DFT results

Calculations on ZnKF3 fluoroperovskite ([001] axis strained by -2.4%, remaining dimensions unchanged) with GW (G0W0@PBE) (remark: doubtful: the step to a band edge, which was taken from another method's bands, may not hold here) yield a theoretical bandgap of 7.12 eV.
With LDA, we obtain for wurtzite AlAs [P63mc] a theoretical bandgap of 1.59 eV. Measurements on AlAs (F-43m) find a band gap of 2.16 eV (approximate).
Calculations on Al3As2Sb [P3m1] (+1.5% uniaxial strain along [1-100], other dimensions held) with PBEsol yield a theoretical bandgap of 0.25 eV.
Calculations on FeTeSe [Pmn21] ((001) plane strained biaxially by +2%) with WC yield a theoretical bandgap of 0.15 eV.